Calculated properties

DFT-PBEsol predicts that cobalt incorporated on the palladium sublattice (Co_Pd) in pyrite PdSe2 (1/8 substitution) has an average DOS within approximately ±0.4 eV of the Fermi level of 0.580 states/eV per atom. DFT-PBEsol gives monoclinic LiGeTaO5 (C2/c) a ΔEf of -2.40 eV/atom. DFT-PBE predicts that a sheet of PtS2 (P-3m1) (2 layers) has an ionization potential (IP) of 5.52 eV. DFT-PBE predicts that zinc incorporated on the gallium sublattice (Zn_Ga) in trigonal GaTe (P-3m1) (1/18 substitution) has an a-axis length of 4.088 Å, a c-axis lattice parameter of 7.155 Å, an average of the 6 shortest interatomic distances from the doping site of 2.925 Å and a ΔV_atom/V_atom of -0.879 %. DFT-PBEsol predicts that monoclinic InGaAl2P4 (Pm) has a directionally averaged hole effective mass (harmonic mean) of 0.359 m_0. DFT-PBEsol gives the (001) surface of NaScSi2O6 (C2/c) (10.3 Å film) a calculated band-gap energy of 2.42 eV. DFT-PBE gives monoclinic Li2TaNbO6 (C2) a volume per atom of 12.5 Å3/atom. PBE0 gives antimony incorporated on the germanium sublattice (Sb_Ge) in trigonal MgGe2Br6 (P-3m1) (1/8 substitution) a calculated largest energy gap near the Fermi level of 2.508 eV and a calculated E_LUMO − E_HOMO of 0.000 eV. DFT-PBE gives orthorhombic Ti2NbN3(010) (Immm) (8.6 Å thick film) an electron work function of 2.84 eV. DFT-PBEsol predicts that tetragonal Y2PBr2Cl (P4/mmm) has a calculated band-gap energy of 0.00 eV. vdW-DF gives monoclinic NiAgAl2(010) (C2/m) (8.5 Å thick film) (remark: doubtful: it includes the strain energy of another functional's geometry) a surface formation energy of 1.17 J m-2. PET-MAD-S 1.6 (machine-learned potential) predicts that tetragonal WGeSi(110) (I4mm) (11.5 Å thick film) has a surface formation energy of 1.74 J m-2.